DFT results

YO2H2I (P21/m, No. 11) by HSE06 → computed band gap 3.6 eV
intermetallic Hf3PdCu2Al3 (P-62m, No. 189) by r²SCAN → computed band gap 0.0 eV